* barium tantalum nitride (BaTa2N4) (#9): r²SCAN powder d_eff 7.70 pm/V, maximum SHG coefficient d for parallel pump and harmonic polarizations 11.8 pm/V, Miller δ 0.105 pm/V
* calcium indium aluminum fluoride (CaInAlF6) (#149): r²SCAN powder d_eff 0.55 pm/V, maximum SHG coefficient d for parallel pump and harmonic polarizations 0.80 pm/V, Miller δ 0.246 pm/V
* chalcopyrite AgAlS2 (I-42d): r²SCAN powder d_eff 2.96 pm/V, maximum SHG coefficient d for parallel pump and harmonic polarizations 4.05 pm/V, Miller δ 0.038 pm/V
* GaMgON (#29): r²SCAN powder d_eff 0.40 pm/V, maximum SHG coefficient d for parallel pump and harmonic polarizations 0.57 pm/V, Miller δ 0.014 pm/V
* cubic BaZrO3 (Pm-3m): r²SCAN powder d_eff 0.00 pm/V, maximum SHG coefficient d for parallel pump and harmonic polarizations 0.00 pm/V
* TaGa3Sr3Si2O14 (#150): r²SCAN powder d_eff 0.55 pm/V, maximum SHG coefficient d for parallel pump and harmonic polarizations 0.79 pm/V, Miller δ 0.050 pm/V
* lead titanium oxide (Pb3TiO5) (#4): r²SCAN powder d_eff 3.99 pm/V, maximum SHG coefficient d for parallel pump and harmonic polarizations 6.94 pm/V, Miller δ 0.061 pm/V
* CaWON2 (P1): r²SCAN powder d_eff 72.8 pm/V, maximum SHG coefficient d for parallel pump and harmonic polarizations 114 pm/V, Miller δ 0.154 pm/V
* BaAg2GeTeS3 (P1): r²SCAN powder d_eff 22.0 pm/V, maximum SHG coefficient d for parallel pump and harmonic polarizations 38.7 pm/V, Miller δ 0.112 pm/V
* ZnH4C4O4 (#5): r²SCAN powder d_eff 0.70 pm/V, maximum SHG coefficient d for parallel pump and harmonic polarizations 0.94 pm/V, Miller δ 0.228 pm/V
* RhSF (#156): r²SCAN powder d_eff 47.7 pm/V, maximum SHG coefficient d for parallel pump and harmonic polarizations 72.5 pm/V, Miller δ 0.102 pm/V
* potassium zinc bromide (K2ZnBr4) (#4): r²SCAN powder d_eff 0.42 pm/V, maximum SHG coefficient d for parallel pump and harmonic polarizations 0.97 pm/V, Miller δ 0.072 pm/V
* ZnIn2GeO6 (R3): r²SCAN powder d_eff 1.62 pm/V, maximum SHG coefficient d for parallel pump and harmonic polarizations 2.40 pm/V, Miller δ 0.045 pm/V
* tetragonal inverse spinel SnMg2O4: r²SCAN powder d_eff 0.00 pm/V, maximum SHG coefficient d for parallel pump and harmonic polarizations 0.00 pm/V
* yttrium bismuth telluride (YBiTe3) (#160): r²SCAN powder d_eff 184 pm/V, maximum SHG coefficient d for parallel pump and harmonic polarizations 256 pm/V, Miller δ 0.101 pm/V
* Sr2Si5N8 (#31): r²SCAN powder d_eff 1.35 pm/V, maximum SHG coefficient d for parallel pump and harmonic polarizations 2.02 pm/V, Miller δ 0.039 pm/V